DFT results

r²SCAN gives the lutetium bismuth tantalum oxide Lu15Bi16TaO48 (#146) a cell volume per atom of 15 Å3/atom.